First-principles data

formula	case	method	remark	result
the reaction CCN* → CN* + C* on Al/Co-terminated CoAl(110)	-	r2SCAN+rVV10//rev-vdW-DF2	not checked against measurements; the slab's lower magnetic state isn't used	reaction energy (each species adsorbed separately) -0.84 eV
second transition state in the aqueous cleavage of the Hf-O bond of Hf(OH)3-OZr(OH)3 (a cluster model of doped or mixed HfO2) by HF	3 further explicit waters, etchant at 1 mol/L, a path on which the metal first binds the new group; at this point: Hf-O breaks	B3LYP-D4/C-PCM	-	Hf-O distance (bond to the leaving group) 3.317 Å; magnitude of the imaginary frequency 105 cm-1
amorphous 2:2:1 indium-gallium-zinc oxide	O atom (bonded to 2 In and 1 Ga; 3.73 Å from the defect) at interstitial H (charge -1; as H on metal; nearest metals In at 1.8 Å, In at 2.0 Å, Ga at 2.8 Å, In at 3.1 Å and Zn at 3.2 Å)	DFT (r2SCAN)	such values missed their lab check; a learned potential made the glass; usually not the lowest form at this charge	quadrupole coupling C_Q of ¹⁷O 4.21 MHz; field-gradient asymmetry η 0.07
amorphous ternary oxide containing gallium and zinc in a mole ratio of 5 to 1	Ga atom (neighbours O at 1.87, 1.89, 1.92, 2.05 and 2.18 Å; nearest metal Zn at 3.08 Å; 2.62 Å from the defect) at interstitial H (charge +1; as a hydroxyl; nearest metals Ga at 2.4 Å, Zn at 2.4 Å, Ga at 2.6 Å, Ga at 3.1 Å and Ga at 3.2 Å)	LAK on r2SCAN geometries	such values missed their lab check; a learned potential made the glass	quadrupole coupling C_Q of ⁷¹Ga 16.3 MHz; field-gradient asymmetry η 0.01
third transition state in the aqueous cleavage of the Si-Cl bond of SiCl3-Cl by water	3 further explicit waters, in pure water, associative path; at this point: Si-Cl breaks	B3LYP-D4/C-PCM	-	Si-Cl distance (bond to the leaving group) 2.499 Å; magnitude of the imaginary frequency 50 cm-1
anatase TiO2 with 1 Hf for Ti in 8 formula units	(001) film at 0% biaxial strain, space group P-42m, the ideal anatase cell's axes a ≤ b	r2SCAN+rVV10	this method missed its lab check; r2SCAN+rVV10 missed a lab check of how strain shifts anatase's soft mode	soft-mode frequency along a 100 cm-1; soft-mode frequency along b 100 cm-1; soft-mode frequency along c 307 cm-1; soft-mode share of the ionic permittivity along a 0.29; soft-mode share of the ionic permittivity along b 0.29; soft-mode share of the ionic permittivity along c 0.41
gas-phase abstraction Ir(EtCp)(chd) + H → Ir(cyclo[C(CHCH3)CHCHCHCH])(chd) + H2	chd: 1,3-cyclohexadiene	ωB97M-V//ωB97X-D3(BJ)	-	Eckart tunneling factor at the highest transition state (100 °C) 3.5; Eckart tunneling factor at the highest transition state (200 °C) 2.2; Eckart tunneling factor at the highest transition state (300 °C) 1.7; Eckart tunneling factor at the highest transition state (400 °C) 1.5
amorphous In-Ga-Zn oxide (In:Ga:Zn = 5:1:6)	Zn atom (bonded to 4 O; 3.75 Å from the defect) at an O vacancy (charge +2; the missing O was bonded to 1 In and 3 Zn; nearest metals Zn at 1.8 Å, Zn at 2.4 Å, Zn at 2.5 Å, Zn at 2.9 Å and In at 3.2 Å)	DFT (r2SCAN)	not checked against measurements; a learned potential made the glass; without the cell's charged background, about 0.2 eV higher per unit of positive charge; with the core hole its sign may differ	initial-state Zn 1s binding-energy shift (relative to its element's mean in the defect-free film) 0.33 eV; initial-state Zn 1s binding-energy shift (relative to the same atom without the defect) 0.26 eV